formula  space group  system  method  result  measured
Cs2SnICl3  I4mm  -  r2SCAN+rVV10  electron mass (in the ab plane) 0.25 m_e; electron mass (along c) 4.0 m_e  -
Rh4Zn3Sb  I4/mmm, No. 139  -  r2SCAN  formation energy -0.5 eV per atom  -
zircon-type TmPO4  -  -  r2SCAN shifted to the HSE06 gap  refractive index at 589 nm (across c) 1.72; refractive index at 589 nm (along c) 1.79  refractive index 1.678 (at 589 nm, in the basal plane), refractive index 1.849 (at 589 nm, along c)
YMn6Sn4Ge2  P6/mmm  -  r2SCAN  states at the Fermi level per eV per atom of its element (Y 4d) 0.45; states at the Fermi level per eV per atom of its element (Mn 3d) 0.69; states at the Fermi level per eV per atom of its element (Sn 5s) 0.027; states at the Fermi level per eV per atom of its element (Sn 5p) 0.28; states at the Fermi level per eV per atom of its element (Ge 4s) 0.021; states at the Fermi level per eV per atom of its element (Ge 4p) 0.22  -
Zr2MnSi2  P4/mbm, No. 127  -  r2SCAN  electrons per atom (filled shells, Zr 4d) 3.3; band centre from the Fermi level (filled shells, Zr 4d) -2.19 eV; electrons per atom (filled shells, Mn 3d) 5.6; band centre from the Fermi level (filled shells, Mn 3d) -2.48 eV; electrons per atom (filled shells, Si 3p) 3.0; band centre from the Fermi level (filled shells, Si 3p) -3.32 eV  -
Rb3TaCl2F6  C2/m, No. 12  -  r2SCAN  electron effective mass 31.00 electron masses  -
Sr2CuNpO6  C2/m, No. 12  -  r2SCAN shifted to the HSE06 gap  refractive index at 589 nm (perpendicular to the bc plane) 2.14; refractive index at 589 nm (along b) 2.26; refractive index at 589 nm (along c) 2.31  -
La6CuZn5  Immm, No. 71  -  r2SCAN  width of hyperbolic range 0.00 eV; mean interband ε2 from 800 to 2500 nm 29  -
Fr3PaF8  I4/mmm, No. 139  -  r2SCAN shifted to the HSE06 gap  refractive index at long wavelengths 1.54; electronic permittivity 2.37; refractive index at 589 nm 1.55; birefringence at long wavelengths 0.001; birefringence at 589 nm 0.001; Abbe number 65  -
Sc3ZrAl2  P4/mmm, No. 123  -  r2SCAN  colour CIELAB (L*) 79; colour CIELAB (a*) 2; colour CIELAB (b*) 1; colour CIELAB (C*) 2  -
CaCu3MnRu3O12  R-3  -  r2SCAN+U  electrons per atom (filled shells, Cu 3d) 9.2; band centre from the Fermi level (filled shells, Cu 3d) -4.54 eV; electrons per atom (filled shells, Mn 3d) 4.9; band centre from the Fermi level (filled shells, Mn 3d) -4.16 eV; electrons per atom (filled shells, Ru 4d) 5.8; band centre from the Fermi level (filled shells, Ru 4d) -4.28 eV  -
Sc3RuZn2  P4/mmm  -  r2SCAN  states at the Fermi level per eV per atom of its element (Sc 3d) 0.73; states at the Fermi level per eV per atom of its element (Ru 4d) 0.23; states at the Fermi level per eV per atom of its element (Zn 3d) 0.016  -
C8H10Cl2N6Zn  C2/c, No. 15  -  r2SCAN with spin–orbit coupling  valence spin splitting 0.00 meV; valence spin splitting coefficient α 0.00 eV Å; conduction spin splitting 0.00 meV; conduction spin splitting coefficient α 0.00 eV Å  -
Sr4ZnFe3O12  Im-3m, No. 229  -  r2SCAN+U  interband ε2 (0.5 eV) 13; interband ε2 (0.75 eV) 14; interband ε2 (1 eV) 7.3; interband ε2 (1.25 eV) 6.0; interband ε2 (1.5 eV) 3.7; interband ε2 (2 eV) 4.8  -
Cs3SrPu2Br9  P-3m1  -  r2SCAN+U  magnetisation 0.22 T  -
LiSrSeCl  R-3m, No. 166  -  r2SCAN+rVV10  distance to the next valence band 0.00 eV  -
ZnS  P63mc  -  r2SCAN  bulk over shear modulus 2.20; longitudinal sound speed 5.52 km/s; transverse sound speed 2.94 km/s; mean sound speed 3.29 km/s; Debye temperature 363 K; minimum lattice thermal conductivity 0.87 W/(m K)  ZnS (sphalerite, F-43m): transverse speed of sound 2.56 km/s; ZnS (zincblende, F-43m): Debye temperature 315 K; ZnS (β, F-43m): longitudinal speed of sound 5.51 km/s
Na4MgH6  Cc, No. 9  -  r2SCAN  electron density of states mass 3.7 m_e; effective density of conduction states at 300 K 1.8e+20 per cm³; distance to the next conduction band 0.30 eV; hole mass 5.8 m_e; hole density of states mass 11 m_e; effective density of valence states at 300 K 9.1e+20 per cm³  -
Bi2GeS4  Pnma, No. 62  -  r2SCAN+rVV10 shifted to the HSE06 gap  refractive index at long wavelengths 3.49; electronic permittivity 12.2; refractive index at 589 nm 4.44; birefringence at long wavelengths 0.237; birefringence at 589 nm 0.155; onset of direct absorption at 1 per μm 1.59 eV  -
CaAu3Ga4  P4/mmm, No. 123  -  r2SCAN  interband ε2 (3 eV) 9.9; interband ε2 (5 eV) 4.6  -
Pu2H4Se  R-3m, No. 166  -  r2SCAN  nearest neighbours (Pu–H) 2.24 Å; nearest neighbours (H–Se) 2.99 Å  -
Ca3Pd7Zn2  R-3m  -  r2SCAN  unscreened plasma energy of free electrons 3.42 eV; lowest plasmon 8.13 eV; plasmonic quality −ε1/ε2 at 633 nm 0.46; sunlight absorbed by an opaque piece 39 %; daylight through a 10 nm film 28 %; width of hyperbolic range 0.00 eV  -
MoNiGa  Imma, No. 74  -  r2SCAN  nearest neighbours (Ni–Ni) 2.38 Å; nearest neighbours (Ni–Ga) 2.39 Å; nearest neighbours (Mo–Ga) 2.77 Å  -
Zr4AuInC2  P-6m2, No. 187  -  r2SCAN  mean interband ε2 from 800 to 2500 nm 30  -
Rb2MgSnS4  I-4, No. 82  Mössbauer signal from 119Sn nuclei  r2SCAN+rVV10  isomer shift against CaSnO3 or SnO2 (Sn) 1.26 mm/s; quadrupole splitting (Sn) -0.49 mm/s; field gradient Vzz (Sn) 5.87 ×10²¹ V/m²; field gradient's asymmetry (Sn) 0.00  -
SrAg2In5  Immm  -  r2SCAN  field gradient Vzz (Sr) 2.68 ×10²¹ V/m²; field gradient's asymmetry (Sr) 0.24; quadrupole coupling size (Sr) 19.8 MHz; highest NQR line (Sr) 3.28 MHz; field gradient Vzz (Ag) 2.67 ×10²¹ V/m²; field gradient's asymmetry (Ag) 0.97  -
ZrPtAl2  Cmcm, No. 63  -  r2SCAN  plasma frequency 4.04 eV; rms Fermi velocity 5.65 ×10⁵ m/s; resistivity times mean free path 18.4 ×10⁻¹⁶ Ω m²; lowest plasma frequency 3.79 eV; highest plasma frequency 4.31 eV; resistivity times mean free path along best axis 16.3 ×10⁻¹⁶ Ω m²  -
Ti5MoZn2  I4/mmm, No. 139  -  r2SCAN  interband ε2 (3 eV) 16; interband ε2 (5 eV) 7.9  -
ordered Ba0.25Ca0.75S  P4/mmm, No. 123  -  r2SCAN+rVV10  theoretical least direct gap 2.51 eV  -
Rh2Al9  P2_1/c, No. 14  -  r2SCAN  resistivity times mean free path along worst axis 37.5 ×10⁻¹⁶ Ω m²  -
Zr2IrGe2  P4/mbm, No. 127  -  r2SCAN  plasma frequency 2.15 eV; rms Fermi velocity 2.24 ×10⁵ m/s; resistivity times mean free path 27.1 ×10⁻¹⁶ Ω m²; lowest plasma frequency 1.68 eV; highest plasma frequency 2.87 eV; resistivity times mean free path along best axis 17.0 ×10⁻¹⁶ Ω m²  -
CrNi6Pt2  C2/m, No. 12  -  r2SCAN  field gradient Vzz (Cr) 0.93 ×10²¹ V/m²; field gradient's asymmetry (Cr) 0.03; quadrupole coupling size (Cr) 3.36 MHz; highest NQR line (Cr) 1.68 MHz  -